Relaxed structures from a DFT study of these cases:
- a 2-atom In cluster on bare Si(100), with buckled dimers (p(2×2))
- a single In adatom on bare Si(100), with buckled dimers (p(2×2))
- a 3-atom In cluster on bare Si(100), with buckled dimers (p(2×2))
- a 4-atom In cluster on bare Si(100), with buckled dimers (p(2×2))
- a 5-atom In cluster on bare Si(100), with buckled dimers (p(2×2))
- a 6-atom In cluster on bare Si(100), with buckled dimers (p(2×2))

They can include metastable forms and reference structures, such as a clean host or a free molecule. Learned potentials proposed many of the starting structures, and made any amorphous part.

A slab (H16InSi56, net moment 1 μB), relaxed in r2SCAN+rVV10 with the first 32 atoms held:
73
Lattice="10.8715 0 0 0 10.8715 0 0 0 27.7" pbc="T T F"
H 0.814 0.798 2.007
H 6.227 0.815 2
H 1.92 1.904 2.007
H 7.338 1.927 2
H 3.515 3.532 2.007
H 8.969 3.509 2
H 4.622 4.638 2.007
H 10.08 4.621 2
H 6.25 6.233 2.007
H 0.791 6.251 2
H 7.356 7.34 2.007
H 1.903 7.362 2
H 3.533 8.945 2
H 8.951 8.968 2.007
H 4.644 10.056 2
H 10.057 10.074 2.007
Si 0 0 2.928
Si 5.436 0 2.928
Si 2.718 2.718 2.928
Si 8.154 2.718 2.928
Si 0 5.436 2.928
Si 5.436 5.436 2.928
Si 2.718 8.154 2.928
Si 8.154 8.154 2.928
Si 4.077 1.359 4.287
Si 9.513 1.359 4.287
Si 1.359 4.077 4.287
Si 6.795 4.077 4.287
Si 4.077 6.795 4.287
Si 9.513 6.795 4.287
Si 1.359 9.513 4.287
Si 6.795 9.513 4.287
Si 8.141 0.015 5.642
Si 5.478 2.678 5.639
Si 10.835 2.754 5.645
Si 8.158 5.427 5.645
Si 2.705 5.451 5.64
Si 0.037 8.127 5.641
Si 5.393 8.192 5.646
Si 2.736 10.847 5.642
Si 1.351 1.363 6.903
Si 4.105 4.071 6.899
Si 6.769 6.811 6.92
Si 9.531 9.512 6.916
Si 6.808 1.336 7.091
Si 9.485 4.088 7.087
Si 1.379 6.795 7.081
Si 4.061 9.52 7.106
Si 2.794 2.651 8.189
Si 8.159 8.156 8.231
Si 0.023 10.87 8.246
Si 5.426 5.439 8.253
Si 8.122 2.734 8.498
Si 10.852 5.462 8.458
Si 2.712 8.147 8.52
Si 5.443 10.866 8.505
Si 1.443 3.977 9.578
Si 9.578 1.318 9.743
Si 4.093 1.492 9.752
Si 6.612 4.058 9.784
Si 4.207 6.773 9.773
Si 9.501 6.932 9.757
Si 6.787 9.351 9.765
Si 1.222 9.53 9.759
Si 7.441 6.109 10.482
Si 8.85 10.113 10.513
Si 3.36 4.788 10.693
Si 2.244 0.502 10.78
Si 0.574 2.191 10.881
Si 5.881 7.687 11.196
Si 10.451 8.569 11.2
Si 4.998 3.099 11.262
In 1.584 4.012 12.625

A slab (H16InSi56, net moment 1 μB), relaxed in r2SCAN+rVV10 with the first 32 atoms held:
73
Lattice="10.8715 0 0 0 10.8715 0 0 0 27.7" pbc="T T F"
H 0.814 0.798 2.007
H 6.227 0.815 2
H 1.92 1.904 2.007
H 7.338 1.927 2
H 3.515 3.532 2.007
H 8.969 3.509 2
H 4.622 4.638 2.007
H 10.08 4.621 2
H 6.25 6.233 2.007
H 0.791 6.251 2
H 7.356 7.34 2.007
H 1.903 7.362 2
H 3.533 8.945 2
H 8.951 8.968 2.007
H 4.644 10.056 2
H 10.057 10.074 2.007
Si 0 0 2.928
Si 5.436 0 2.928
Si 2.718 2.718 2.928
Si 8.154 2.718 2.928
Si 0 5.436 2.928
Si 5.436 5.436 2.928
Si 2.718 8.154 2.928
Si 8.154 8.154 2.928
Si 4.077 1.359 4.287
Si 9.513 1.359 4.287
Si 1.359 4.077 4.287
Si 6.795 4.077 4.287
Si 4.077 6.795 4.287
Si 9.513 6.795 4.287
Si 1.359 9.513 4.287
Si 6.795 9.513 4.287
Si 8.13 0.024 5.641
Si 5.482 2.672 5.643
Si 10.833 2.748 5.645
Si 2.71 5.444 5.641
Si 8.165 5.418 5.646
Si 0.037 8.117 5.636
Si 5.406 8.192 5.645
Si 2.736 10.86 5.646
Si 1.35 1.374 6.917
Si 4.1 4.054 6.901
Si 6.781 6.804 6.917
Si 9.52 9.505 6.887
Si 6.808 1.346 7.115
Si 9.466 4.055 7.095
Si 1.373 6.781 7.077
Si 4.099 9.56 7.095
Si 10.828 0.025 8.213
Si 2.729 2.718 8.232
Si 5.436 5.425 8.232
Si 8.129 8.198 8.213
Si 10.862 5.405 8.444
Si 2.749 8.164 8.444
Si 5.451 0.029 8.559
Si 8.125 2.703 8.559
Si 1.364 3.937 9.698
Si 4.217 6.79 9.698
Si 9.452 6.87 9.655
Si 1.284 9.573 9.655
Si 9.634 1.292 9.794
Si 4.09 1.572 9.818
Si 6.582 4.065 9.818
Si 6.862 9.392 9.794
Si 2.021 0.764 10.48
Si 7.39 6.133 10.48
Si 3.203 4.951 10.765
Si 8.723 10.302 10.944
Si 10.46 8.566 10.956
Si 0.423 2.311 11.154
Si 5.843 7.731 11.154
Si 4.904 3.25 11.34
In 1.43 6.724 11.939

A slab (H16InSi56), relaxed in PBEsol with the first 32 atoms held:
73
Lattice="10.8715 0 0 0 10.8715 0 0 0 27.7" pbc="T T F"
H 0.814 0.798 2.007
H 6.227 0.815 2
H 1.92 1.904 2.007
H 7.338 1.927 2
H 3.515 3.532 2.007
H 8.969 3.509 2
H 4.622 4.638 2.007
H 10.08 4.621 2
H 6.25 6.233 2.007
H 0.791 6.251 2
H 7.356 7.34 2.007
H 1.903 7.362 2
H 3.533 8.945 2
H 8.951 8.968 2.007
H 4.644 10.056 2
H 10.057 10.074 2.007
Si 0 0 2.928
Si 5.436 0 2.928
Si 2.718 2.718 2.928
Si 8.154 2.718 2.928
Si 0 5.436 2.928
Si 5.436 5.436 2.928
Si 2.718 8.154 2.928
Si 8.154 8.154 2.928
Si 4.077 1.359 4.287
Si 9.513 1.359 4.287
Si 1.359 4.077 4.287
Si 6.795 4.077 4.287
Si 4.077 6.795 4.287
Si 9.513 6.795 4.287
Si 1.359 9.513 4.287
Si 6.795 9.513 4.287
Si 8.152 0.009 5.639
Si 5.479 2.677 5.636
Si 10.833 2.756 5.643
Si 2.707 5.446 5.632
Si 8.155 5.429 5.642
Si 0.035 8.128 5.639
Si 5.396 8.188 5.646
Si 2.733 10.851 5.636
Si 1.347 1.363 6.901
Si 4.107 4.073 6.896
Si 6.772 6.808 6.93
Si 9.529 9.503 6.928
Si 6.819 1.334 7.07
Si 9.479 4.092 7.077
Si 1.379 6.786 7.058
Si 4.055 9.524 7.086
Si 2.78 2.664 8.186
Si 8.155 8.156 8.239
Si 0.019 0.014 8.252
Si 5.423 5.431 8.251
Si 10.839 5.478 8.435
Si 8.115 2.739 8.478
Si 2.711 8.137 8.477
Si 5.456 10.859 8.461
Si 1.407 3.984 9.566
Si 9.569 1.331 9.721
Si 4.165 1.52 9.721
Si 1.191 9.452 9.746
Si 6.61 4.057 9.773
Si 4.22 6.805 9.75
Si 9.512 6.944 9.753
Si 6.759 9.344 9.754
Si 2.141 0.6 10.291
Si 7.424 6.14 10.375
Si 8.84 10.103 10.402
Si 3.384 4.782 10.535
Si 0.555 2.205 10.889
Si 5.876 7.691 11.219
Si 10.413 8.582 11.24
Si 4.978 3.133 11.279
In 1.773 3.94 12.638

A slab (H16InSi56, net moment 1 μB), relaxed in rev-vdW-DF2 with the first 32 atoms held:
73
Lattice="10.8715 0 0 0 10.8715 0 0 0 27.7" pbc="T T F"
H 0.814 0.798 2.007
H 6.227 0.815 2
H 1.92 1.904 2.007
H 7.338 1.927 2
H 3.515 3.532 2.007
H 8.969 3.509 2
H 4.622 4.638 2.007
H 10.08 4.621 2
H 6.25 6.233 2.007
H 0.791 6.251 2
H 7.356 7.34 2.007
H 1.903 7.362 2
H 3.533 8.945 2
H 8.951 8.968 2.007
H 4.644 10.056 2
H 10.057 10.074 2.007
Si 0 0 2.928
Si 5.436 0 2.928
Si 2.718 2.718 2.928
Si 8.154 2.718 2.928
Si 0 5.436 2.928
Si 5.436 5.436 2.928
Si 2.718 8.154 2.928
Si 8.154 8.154 2.928
Si 4.077 1.359 4.287
Si 9.513 1.359 4.287
Si 1.359 4.077 4.287
Si 6.795 4.077 4.287
Si 4.077 6.795 4.287
Si 9.513 6.795 4.287
Si 1.359 9.513 4.287
Si 6.795 9.513 4.287
Si 2.705 5.451 5.65
Si 8.142 0.014 5.652
Si 5.476 2.679 5.65
Si 10.838 2.752 5.658
Si 8.158 5.427 5.655
Si 0.036 8.128 5.652
Si 5.395 8.191 5.657
Si 2.735 10.849 5.654
Si 1.351 1.362 6.931
Si 4.103 4.073 6.92
Si 6.772 6.81 6.942
Si 9.529 9.51 6.938
Si 6.808 1.336 7.106
Si 9.486 4.088 7.102
Si 1.379 6.795 7.096
Si 4.061 9.521 7.122
Si 2.796 2.653 8.226
Si 5.426 5.439 8.281
Si 8.16 8.153 8.263
Si 0.02 10.87 8.281
Si 8.121 2.736 8.518
Si 10.85 5.465 8.481
Si 2.712 8.146 8.541
Si 5.445 10.863 8.527
Si 1.437 3.983 9.62
Si 9.57 1.321 9.778
Si 4.113 1.496 9.791
Si 6.612 4.053 9.818
Si 4.213 6.785 9.808
Si 9.509 6.933 9.797
Si 6.779 9.345 9.803
Si 1.217 9.515 9.796
Si 7.44 6.114 10.522
Si 8.847 10.111 10.559
Si 3.371 4.785 10.713
Si 2.241 0.507 10.79
Si 0.569 2.194 10.931
Si 5.014 3.091 11.338
Si 5.867 7.701 11.279
Si 10.462 8.556 11.281
In 1.571 4.052 12.72

A slab (H16In2Si56), relaxed in r2SCAN+rVV10 with the first 32 atoms held:
74
Lattice="10.8715 0 0 0 10.8715 0 0 0 27.7" pbc="T T F"
H 0.814 0.798 2.007
H 6.227 0.815 2
H 1.92 1.904 2.007
H 7.338 1.927 2
H 3.515 3.532 2.007
H 8.969 3.509 2
H 4.622 4.638 2.007
H 10.08 4.621 2
H 6.25 6.233 2.007
H 0.791 6.251 2
H 7.356 7.34 2.007
H 1.903 7.362 2
H 3.533 8.945 2
H 8.951 8.968 2.007
H 4.644 10.056 2
H 10.057 10.074 2.007
Si 0 0 2.928
Si 5.436 0 2.928
Si 2.718 2.718 2.928
Si 8.154 2.718 2.928
Si 0 5.436 2.928
Si 5.436 5.436 2.928
Si 2.718 8.154 2.928
Si 8.154 8.154 2.928
Si 4.077 1.359 4.287
Si 9.513 1.359 4.287
Si 1.359 4.077 4.287
Si 6.795 4.077 4.287
Si 4.077 6.795 4.287
Si 9.513 6.795 4.287
Si 1.359 9.513 4.287
Si 6.795 9.513 4.287
Si 8.134 0.035 5.643
Si 5.475 2.693 5.643
Si 10.85 2.725 5.644
Si 8.158 5.417 5.644
Si 2.715 5.454 5.644
Si 0.023 8.146 5.644
Si 5.398 8.178 5.643
Si 2.739 10.837 5.644
Si 1.351 1.327 6.925
Si 4.113 4.082 6.924
Si 6.76 6.79 6.925
Si 9.522 9.545 6.925
Si 6.807 1.368 7.098
Si 9.493 4.06 7.059
Si 1.38 6.811 7.059
Si 4.066 9.504 7.097
Si 2.768 2.668 8.178
Si 8.107 8.202 8.178
Si 0.001 -0.001 8.305
Si 5.437 5.434 8.305
Si 0.001 5.435 8.385
Si 5.437 -0.001 8.469
Si 8.162 2.724 8.522
Si 2.712 8.146 8.522
Si 1.45 3.986 9.557
Si 9.424 6.884 9.558
Si 4.02 1.415 9.722
Si 6.854 9.455 9.722
Si 9.604 1.322 9.801
Si 6.759 4.167 9.801
Si 4.114 6.702 9.8
Si 1.269 9.549 9.8
Si 2.202 0.535 10.895
Si 4.901 3.235 10.894
Si 5.974 7.633 10.891
Si 8.673 10.335 10.895
Si 0.564 2.269 10.967
Si 3.167 4.873 10.967
Si 7.708 5.996 10.967
Si 10.311 8.601 10.967
In 1.017 4.418 12.467
In 9.858 6.452 12.468

A slab (H16In2Si56), relaxed in r2SCAN+rVV10 with the first 32 atoms held:
74
Lattice="10.8715 0 0 0 10.8715 0 0 0 27.7" pbc="T T F"
H 0.814 0.798 2.007
H 6.227 0.815 2
H 1.92 1.904 2.007
H 7.338 1.927 2
H 3.515 3.532 2.007
H 8.969 3.509 2
H 4.622 4.638 2.007
H 10.08 4.621 2
H 6.25 6.233 2.007
H 0.791 6.251 2
H 7.356 7.34 2.007
H 1.903 7.362 2
H 3.533 8.945 2
H 8.951 8.968 2.007
H 4.644 10.056 2
H 10.057 10.074 2.007
Si 0 0 2.928
Si 5.436 0 2.928
Si 2.718 2.718 2.928
Si 8.154 2.718 2.928
Si 0 5.436 2.928
Si 5.436 5.436 2.928
Si 2.718 8.154 2.928
Si 8.154 8.154 2.928
Si 4.077 1.359 4.287
Si 9.513 1.359 4.287
Si 1.359 4.077 4.287
Si 6.795 4.077 4.287
Si 4.077 6.795 4.287
Si 9.513 6.795 4.287
Si 1.359 9.513 4.287
Si 6.795 9.513 4.287
Si 8.14 0.003 5.645
Si 5.452 2.689 5.643
Si 10.856 2.746 5.642
Si 8.162 5.437 5.644
Si 2.684 5.456 5.644
Si 0.029 8.115 5.646
Si 5.404 8.197 5.641
Si 2.751 10.856 5.644
Si 1.38 1.373 6.921
Si 4.059 4.071 6.916
Si 6.795 6.842 6.926
Si 9.51 9.474 6.928
Si 6.78 1.328 7.064
Si 9.521 4.102 7.055
Si 1.357 6.781 7.102
Si 4.081 9.53 7.096
Si 5.386 5.484 8.19
Si 0.05 10.823 8.187
Si 2.739 2.71 8.293
Si 8.145 8.168 8.304
Si 8.153 2.721 8.384
Si 10.846 5.441 8.516
Si 2.731 8.145 8.477
Si 5.464 10.848 8.525
Si 9.609 1.285 9.555
Si 6.714 4.171 9.562
Si 1.308 9.56 9.724
Si 4.054 1.426 9.781
Si 1.358 3.974 9.792
Si 9.395 6.829 9.8
Si 4.255 6.866 9.767
Si 6.824 9.381 9.823
Si 3.412 4.838 10.488
Si 2.2 0.505 10.889
Si 7.489 5.991 10.926
Si 10.34 8.692 10.876
Si 8.683 10.406 10.897
Si 0.456 2.137 10.995
Si 5.046 3.214 10.986
Si 5.848 7.757 11.284
In 7.271 3.847 12.443
In 9.133 1.633 12.464

A slab (H16In2Si56), relaxed in PBEsol with the first 32 atoms held:
74
Lattice="10.8715 0 0 0 10.8715 0 0 0 27.7" pbc="T T F"
H 0.814 0.798 2.007
H 6.227 0.815 2
H 1.92 1.904 2.007
H 7.338 1.927 2
H 3.515 3.532 2.007
H 8.969 3.509 2
H 4.622 4.638 2.007
H 10.08 4.621 2
H 6.25 6.233 2.007
H 0.791 6.251 2
H 7.356 7.34 2.007
H 1.903 7.362 2
H 3.533 8.945 2
H 8.951 8.968 2.007
H 4.644 10.056 2
H 10.057 10.074 2.007
Si 0 0 2.928
Si 5.436 0 2.928
Si 2.718 2.718 2.928
Si 8.154 2.718 2.928
Si 0 5.436 2.928
Si 5.436 5.436 2.928
Si 2.718 8.154 2.928
Si 8.154 8.154 2.928
Si 4.077 1.359 4.287
Si 9.513 1.359 4.287
Si 1.359 4.077 4.287
Si 6.795 4.077 4.287
Si 4.077 6.795 4.287
Si 9.513 6.795 4.287
Si 1.359 9.513 4.287
Si 6.795 9.513 4.287
Si 8.132 0.035 5.639
Si 5.476 2.69 5.638
Si 10.851 2.726 5.639
Si 8.156 5.421 5.641
Si 2.717 5.451 5.641
Si 0.022 8.145 5.64
Si 5.396 8.182 5.638
Si 2.741 10.837 5.639
Si 1.353 1.327 6.919
Si 4.117 4.079 6.921
Si 6.755 6.792 6.92
Si 9.519 9.544 6.919
Si 9.489 4.058 7.045
Si 1.383 6.813 7.045
Si 6.807 1.366 7.088
Si 4.066 9.505 7.088
Si 2.772 2.666 8.177
Si 8.101 8.204 8.177
Si 0 0 8.291
Si 5.436 5.436 8.299
Si 0.001 5.435 8.359
Si 5.437 -0.001 8.456
Si 8.16 2.724 8.501
Si 2.713 8.147 8.501
Si 1.44 3.995 9.53
Si 9.433 6.874 9.53
Si 4.032 1.41 9.718
Si 6.842 9.46 9.718
Si 9.604 1.33 9.771
Si 6.767 4.164 9.777
Si 4.106 6.707 9.778
Si 1.269 9.54 9.771
Si 2.186 0.541 10.843
Si 8.687 10.329 10.843
Si 0.563 2.272 10.926
Si 4.903 3.244 10.862
Si 3.172 4.866 10.918
Si 7.702 6.003 10.919
Si 5.971 7.626 10.863
Si 10.311 8.598 10.924
In 1.032 4.421 12.432
In 9.844 6.448 12.433

A slab (H16In2Si56), relaxed in rev-vdW-DF2 with the first 32 atoms held:
74
Lattice="10.8715 0 0 0 10.8715 0 0 0 27.7" pbc="T T F"
H 0.814 0.798 2.007
H 6.227 0.815 2
H 1.92 1.904 2.007
H 7.338 1.927 2
H 3.515 3.532 2.007
H 8.969 3.509 2
H 4.622 4.638 2.007
H 10.08 4.621 2
H 6.25 6.233 2.007
H 0.791 6.251 2
H 7.356 7.34 2.007
H 1.903 7.362 2
H 3.533 8.945 2
H 8.951 8.968 2.007
H 4.644 10.056 2
H 10.057 10.074 2.007
Si 0 0 2.928
Si 5.436 0 2.928
Si 2.718 2.718 2.928
Si 8.154 2.718 2.928
Si 0 5.436 2.928
Si 5.436 5.436 2.928
Si 2.718 8.154 2.928
Si 8.154 8.154 2.928
Si 4.077 1.359 4.287
Si 9.513 1.359 4.287
Si 1.359 4.077 4.287
Si 6.795 4.077 4.287
Si 4.077 6.795 4.287
Si 9.513 6.795 4.287
Si 1.359 9.513 4.287
Si 6.795 9.513 4.287
Si 8.134 0.033 5.653
Si 5.473 2.693 5.652
Si 10.852 2.726 5.655
Si 8.159 5.42 5.655
Si 2.714 5.452 5.655
Si 0.02 8.145 5.655
Si 5.399 8.178 5.652
Si 2.739 10.838 5.652
Si 1.354 1.328 6.948
Si 4.111 4.079 6.948
Si 6.761 6.792 6.948
Si 9.518 9.544 6.948
Si 6.807 1.367 7.11
Si 9.495 4.063 7.074
Si 1.377 6.809 7.074
Si 4.065 9.504 7.11
Si 2.766 2.67 8.223
Si 8.107 8.201 8.223
Si 0.001 0 8.329
Si 5.436 5.436 8.328
Si 0.001 5.436 8.416
Si 5.436 0 8.49
Si 8.162 2.725 8.536
Si 2.711 8.146 8.536
Si 1.442 3.993 9.605
Si 9.43 6.878 9.605
Si 9.597 1.324 9.822
Si 4.029 1.407 9.767
Si 6.761 4.16 9.821
Si 4.111 6.711 9.822
Si 1.276 9.547 9.822
Si 6.843 9.464 9.767
Si 2.21 0.519 10.945
Si 4.916 3.228 10.944
Si 5.957 7.643 10.943
Si 8.663 10.351 10.945
Si 0.561 2.261 10.995
Si 3.174 4.876 10.995
Si 7.699 5.995 10.995
Si 10.312 8.61 10.995
In 1.036 4.402 12.575
In 9.837 6.469 12.575

A slab (H16In3Si56, net moment 1 μB), relaxed in r2SCAN+rVV10 with the first 32 atoms held:
75
Lattice="10.8715 0 0 0 10.8715 0 0 0 27.7" pbc="T T F"
H 0.814 0.798 2.007
H 6.227 0.815 2
H 1.92 1.904 2.007
H 7.338 1.927 2
H 3.515 3.532 2.007
H 8.969 3.509 2
H 4.622 4.638 2.007
H 10.08 4.621 2
H 6.25 6.233 2.007
H 0.791 6.251 2
H 7.356 7.34 2.007
H 1.903 7.362 2
H 3.533 8.945 2
H 8.951 8.968 2.007
H 4.644 10.056 2
H 10.057 10.074 2.007
Si 0 0 2.928
Si 5.436 0 2.928
Si 2.718 2.718 2.928
Si 8.154 2.718 2.928
Si 0 5.436 2.928
Si 5.436 5.436 2.928
Si 2.718 8.154 2.928
Si 8.154 8.154 2.928
Si 4.077 1.359 4.287
Si 9.513 1.359 4.287
Si 1.359 4.077 4.287
Si 6.795 4.077 4.287
Si 4.077 6.795 4.287
Si 9.513 6.795 4.287
Si 1.359 9.513 4.287
Si 6.795 9.513 4.287
Si 8.143 0 5.643
Si 5.452 2.684 5.64
Si 10.854 2.75 5.642
Si 8.175 5.434 5.644
Si 2.685 5.455 5.644
Si 0.026 8.113 5.643
Si 5.406 8.191 5.646
Si 2.75 10.858 5.646
Si 1.374 1.374 6.921
Si 4.051 4.053 6.913
Si 6.812 6.84 6.922
Si 9.509 9.472 6.931
Si 6.785 1.328 7.057
Si 9.536 4.111 7.068
Si 1.352 6.783 7.095
Si 4.074 9.525 7.098
Si 5.412 5.461 8.152
Si 0.051 10.826 8.192
Si 2.68 2.748 8.302
Si 8.146 8.161 8.316
Si 8.168 2.705 8.375
Si 10.851 5.467 8.535
Si 2.701 8.166 8.474
Si 5.453 10.858 8.515
Si 6.712 4.127 9.539
Si 9.598 1.261 9.569
Si 4.149 6.72 9.655
Si 4.05 1.448 9.77
Si 1.39 4.031 9.821
Si 9.484 6.945 9.814
Si 1.177 9.449 9.779
Si 6.894 9.482 9.833
Si 1.996 0.615 10.508
Si 7.605 5.916 10.814
Si 4.96 3.296 10.916
Si 5.916 7.624 10.931
Si 0.365 2.246 11.012
Si 3.237 4.982 10.967
Si 8.783 10.362 10.965
Si 10.433 8.58 11.289
In 8.929 1.7 12.426
In 7.038 3.912 12.547
In 4.796 6.126 12.927

A slab (H16In3Si56, net moment 1 μB), relaxed in r2SCAN+rVV10 with the first 32 atoms held:
75
Lattice="10.8715 0 0 0 10.8715 0 0 0 27.7" pbc="T T F"
H 0.814 0.798 2.007
H 6.227 0.815 2
H 1.92 1.904 2.007
H 7.338 1.927 2
H 3.515 3.532 2.007
H 8.969 3.509 2
H 4.622 4.638 2.007
H 10.08 4.621 2
H 6.25 6.233 2.007
H 0.791 6.251 2
H 7.356 7.34 2.007
H 1.903 7.362 2
H 3.533 8.945 2
H 8.951 8.968 2.007
H 4.644 10.056 2
H 10.057 10.074 2.007
Si 0 0 2.928
Si 5.436 0 2.928
Si 2.718 2.718 2.928
Si 8.154 2.718 2.928
Si 0 5.436 2.928
Si 5.436 5.436 2.928
Si 2.718 8.154 2.928
Si 8.154 8.154 2.928
Si 4.077 1.359 4.287
Si 9.513 1.359 4.287
Si 1.359 4.077 4.287
Si 6.795 4.077 4.287
Si 4.077 6.795 4.287
Si 9.513 6.795 4.287
Si 1.359 9.513 4.287
Si 6.795 9.513 4.287
Si 8.142 0.035 5.646
Si 5.474 2.688 5.647
Si 10.844 2.73 5.641
Si 8.153 5.418 5.639
Si 2.711 5.459 5.643
Si 0.025 8.149 5.646
Si 5.399 8.17 5.644
Si 2.744 10.837 5.644
Si 1.338 1.321 6.916
Si 4.124 4.1 6.921
Si 6.766 6.785 6.932
Si 9.517 9.535 6.935
Si 6.814 1.363 7.098
Si 9.484 4.063 7.051
Si 1.384 6.821 7.06
Si 4.066 9.498 7.093
Si 2.713 2.728 8.149
Si 8.083 8.217 8.197
Si 5.427 5.442 8.322
Si 0.009 10.867 8.312
Si 10.833 5.472 8.363
Si 8.161 2.73 8.522
Si 2.742 8.126 8.53
Si 5.486 10.818 8.46
Si 1.394 4.035 9.539
Si 4.025 1.412 9.589
Si 9.398 6.901 9.567
Si 9.584 1.302 9.792
Si 6.805 4.21 9.821
Si 4.224 6.785 9.833
Si 6.789 9.347 9.79
Si 1.262 9.504 9.802
Si 2.201 0.546 10.814
Si 4.883 3.254 10.796
Si 0.544 2.294 10.93
Si 3.155 4.931 10.872
Si 8.644 10.306 10.87
Si 7.612 6.121 10.98
Si 10.307 8.586 11.007
Si 5.831 7.775 11.299
In 9.816 6.365 12.434
In 1.077 4.419 12.465
In 3.733 1.72 12.669

A slab (H16In3Si56, net moment 1 μB), relaxed in r2SCAN+rVV10 with the first 32 atoms held:
75
Lattice="10.8715 0 0 0 10.8715 0 0 0 27.7" pbc="T T F"
H 0.814 0.798 2.007
H 6.227 0.815 2
H 1.92 1.904 2.007
H 7.338 1.927 2
H 3.515 3.532 2.007
H 8.969 3.509 2
H 4.622 4.638 2.007
H 10.08 4.621 2
H 6.25 6.233 2.007
H 0.791 6.251 2
H 7.356 7.34 2.007
H 1.903 7.362 2
H 3.533 8.945 2
H 8.951 8.968 2.007
H 4.644 10.056 2
H 10.057 10.074 2.007
Si 0 0 2.928
Si 5.436 0 2.928
Si 2.718 2.718 2.928
Si 8.154 2.718 2.928
Si 0 5.436 2.928
Si 5.436 5.436 2.928
Si 2.718 8.154 2.928
Si 8.154 8.154 2.928
Si 4.077 1.359 4.287
Si 9.513 1.359 4.287
Si 1.359 4.077 4.287
Si 6.795 4.077 4.287
Si 4.077 6.795 4.287
Si 9.513 6.795 4.287
Si 1.359 9.513 4.287
Si 6.795 9.513 4.287
Si 8.146 0.001 5.646
Si 5.46 2.681 5.641
Si 10.848 2.754 5.645
Si 8.168 5.431 5.646
Si 2.685 5.451 5.64
Si 0.028 8.11 5.64
Si 5.405 8.198 5.64
Si 2.749 10.862 5.646
Si 1.367 1.375 6.919
Si 4.062 4.061 6.905
Si 6.805 6.849 6.916
Si 9.514 9.468 6.925
Si 6.798 1.336 7.071
Si 9.513 4.098 7.079
Si 1.352 6.771 7.093
Si 4.08 9.532 7.097
Si 5.422 5.458 8.153
Si 0.042 10.832 8.187
Si 2.721 2.723 8.295
Si 8.166 8.142 8.31
Si 8.159 2.705 8.433
Si 10.829 5.465 8.526
Si 2.692 8.173 8.459
Si 5.471 10.856 8.52
Si 9.596 1.229 9.601
Si 6.709 4.174 9.589
Si 4.166 6.785 9.675
Si 4.088 1.451 9.792
Si 1.316 3.969 9.795
Si 9.467 6.922 9.833
Si 1.173 9.447 9.761
Si 6.928 9.48 9.817
Si 2.04 0.586 10.485
Si 3.367 4.786 10.508
Si 6.011 7.586 10.865
Si 0.399 2.164 11.024
Si 5.041 3.245 11.027
Si 7.647 5.866 10.951
Si 8.807 10.333 10.977
Si 10.449 8.555 11.27
In 9.169 1.435 12.729
In 7.076 3.994 12.791
In 8.213 2.759 15.167

A slab (H16In3Si56), relaxed in r2SCAN+rVV10 with the first 32 atoms held:
75
Lattice="10.8715 0 0 0 10.8715 0 0 0 27.7" pbc="T T F"
H 0.814 0.798 2.007
H 6.227 0.815 2
H 1.92 1.904 2.007
H 7.338 1.927 2
H 3.515 3.532 2.007
H 8.969 3.509 2
H 4.622 4.638 2.007
H 10.08 4.621 2
H 6.25 6.233 2.007
H 0.791 6.251 2
H 7.356 7.34 2.007
H 1.903 7.362 2
H 3.533 8.945 2
H 8.951 8.968 2.007
H 4.644 10.056 2
H 10.057 10.074 2.007
Si 0 0 2.928
Si 5.436 0 2.928
Si 2.718 2.718 2.928
Si 8.154 2.718 2.928
Si 0 5.436 2.928
Si 5.436 5.436 2.928
Si 2.718 8.154 2.928
Si 8.154 8.154 2.928
Si 4.077 1.359 4.287
Si 9.513 1.359 4.287
Si 1.359 4.077 4.287
Si 6.795 4.077 4.287
Si 4.077 6.795 4.287
Si 9.513 6.795 4.287
Si 1.359 9.513 4.287
Si 6.795 9.513 4.287
Si 8.147 0.002 5.645
Si 5.458 2.685 5.642
Si 10.849 2.751 5.642
Si 8.161 5.435 5.645
Si 2.686 5.452 5.643
Si 0.035 8.111 5.643
Si 5.401 8.197 5.643
Si 2.75 10.855 5.643
Si 1.369 1.371 6.913
Si 4.067 4.065 6.913
Si 6.794 6.841 6.926
Si 9.513 9.466 6.926
Si 6.791 1.332 7.065
Si 9.517 4.105 7.065
Si 1.362 6.778 7.099
Si 4.074 9.53 7.099
Si 5.383 5.485 8.189
Si 0.053 10.822 8.188
Si 2.718 2.718 8.279
Si 8.154 8.153 8.297
Si 8.153 2.719 8.408
Si 10.828 5.467 8.514
Si 2.718 8.154 8.481
Si 5.48 10.841 8.513
Si 9.603 1.263 9.573
Si 6.705 4.174 9.575
Si 4.093 1.443 9.764
Si 1.346 3.995 9.764
Si 4.244 6.864 9.759
Si 9.449 6.91 9.815
Si 1.193 9.445 9.758
Si 6.859 9.398 9.815
Si 2.059 0.579 10.487
Si 3.381 4.857 10.488
Si 7.534 6.007 10.858
Si 8.775 10.3 10.853
Si 0.428 2.186 10.982
Si 5.011 3.25 10.986
Si 5.885 7.735 11.223
Si 10.424 8.574 11.222
In 9.164 1.432 12.561
In 7.157 4.005 12.564
In 8.12 2.683 15.016
